Computed values

We ran RPBE//r2SCAN+rVV10 on 1-hexyne adsorbed on pristine Mo(110) (A = 1.12 nm² per cell) (remark: not checked against measurements) and found that its adsorption energy for molecular (undissociated) adsorption, negative if favourable is -2.84 eV.
When dichlorodimethylsilane adsorbed on methyl-terminated amorphous SiO2 with residual OH (2.8 Si-CH3 and 1.4 OH per nm²), a model of SiOCH (A = 1.45 nm² per cell) is calculated with ωB97M-V//r2SCAN+rVV10 (remark: not checked against measurements; one patch of a glass that a learned potential made; the slab may have a lower form), the adsorption energy for molecular (undissociated) adsorption, negative if favourable is -0.64 eV.
We ran optB88-vdW//r2SCAN+rVV10 on tetrakis(dimethylamido)hafnium adsorbed on a full inhibitor layer of methanethiol (bound by MeSH → CH3S* + ½ H2; 8.1 per nm²), less one molecule per cell, on pristine W(110) (A = 1.48 nm² per cell) (remark: not checked against measurements; the reference layer relaxed to a lower form) and found that its adsorption energy for molecular (undissociated) adsorption, negative if favourable is -0.97 eV.
We ran r2SCAN+rVV10 on (cyclopentadienyl)tris(dimethylamido)hafnium adsorbed on a full inhibitor layer of butanoic acid (bound by nPrCOOH → C4H7O2* + ½ H2; 6.3 per nm²) on pristine Ru(0001) (A = 1.57 nm² per cell) (remark: not checked against measurements) and found that its adsorption energy for molecular (undissociated) adsorption, negative if favourable is -0.62 eV.
When (1-ethyl-1,4-cyclohexadiene)(ethylbenzene)ruthenium adsorbed on a full inhibitor layer of pyridine (bound by pyridine → C5H4N* + ½ H2; 4.5 per nm²), less one molecule per cell, on bare TiN(100) (1.78 nm² cell) is calculated with rev-vdW-DF2//r2SCAN+rVV10 (remark: not checked against measurements; its electronic state is in doubt), the adsorption energy for molecular (undissociated) adsorption, negative if favourable is -0.55 eV.
When bis(ethylcyclopentadienyl)ruthenium adsorbed on a full inhibitor layer of pivalic acid (bound by tBuCOOH + NH2* → C5H9O2* + NH3; 3.4 per nm²), less one molecule per cell, on amorphous Si3N4 with 4.3 NH2 and 4.3 NH per nm² (1.16 nm² cell) is calculated with HSE06-D3(BJ)//r2SCAN+rVV10 (remark: not checked against measurements; one patch of a glass that a learned potential made; the slab has a lower form), the adsorption energy for molecular (undissociated) adsorption, negative if favourable is -0.85 eV.
We ran rev-vdW-DF2//r2SCAN+rVV10 on tetrakis(dimethylamido)hafnium adsorbed on a full inhibitor layer of butylphosphonic acid (bound by BuPO3H2 → PC4H10O3* + ½ H2; 5.4 per nm²), less one molecule per cell, on pristine Cu(111) (A = 1.48 nm² per cell) (remark: not checked against measurements; the reference layer relaxed to a lower form) and found that its adsorption energy for molecular (undissociated) adsorption, negative if favourable is -0.46 eV.
We ran rev-vdW-DF2//r2SCAN+rVV10 on tetrakis(dimethylamido)hafnium adsorbed on a full inhibitor layer of butanethiol (bound by BuSH + OH* → C4H9S* + H2O; 2.7 per nm²), less one molecule per cell, on a-TiO2 with an OH site density of 4.1 sites/nm² (A = 1.46 nm² per cell) (remark: not checked against measurements; one patch of a glass that a learned potential made) and found that its adsorption energy for molecular (undissociated) adsorption, negative if favourable is -1.65 eV.
We ran r2SCAN+rVV10 on bis(acetylacetonato)dicarbonylruthenium adsorbed on clean TiSi2(001) with the C54 structure (A = 1.57 nm² per cell) (remark: not checked against measurements; a lower, reacted state exists; includes a rearrangement of the surface; the adsorbed molecule has a nearly broken bond; the slab has a lower form) and found that its adsorption energy for molecular (undissociated) adsorption, negative if favourable is -4.53 eV.
When tetrakis(dimethylamido)hafnium adsorbed on a full inhibitor layer of methoxytrimethylsilane (bound by SiMe3(OMe) + H* → SiC3H9* + CH4O; 2.5 per nm²) on a-HfO2 with an OH site density of 6.7 sites/nm² (A = 1.19 nm² per cell) is calculated with HSE06-D3(BJ)//r2SCAN+rVV10 (remark: not checked against measurements; one patch of a glass that a learned potential made), the adsorption energy for molecular (undissociated) adsorption, negative if favourable is -1.02 eV.
We ran rev-vdW-DF2//r2SCAN+rVV10 on SiH4 adsorbed on H-passivated Ge(100)-2×1 with each dimer atom bonded to one H (A = 1.28 nm² per cell) (remark: not checked against measurements) and found that its adsorption energy for molecular (undissociated) adsorption, negative if favourable is -0.19 eV.
When tricarbonyl(trimethylenemethane)ruthenium adsorbed on a full inhibitor layer of bis(dimethylamino)dimethylsilane (bound by SiMe2(NMe2)2 + H* → SiC4H12N* + C2H7N; 1.8 per nm²), less one molecule per cell, on a-Al2O3 with an OH site density of 7.2 sites/nm² (A = 1.11 nm² per cell) is calculated with ωB97M-V//r2SCAN+rVV10 (remark: not checked against measurements; one patch of a glass that a learned potential made; the slab has a lower form), the adsorption energy for molecular (undissociated) adsorption, negative if favourable is -0.87 eV.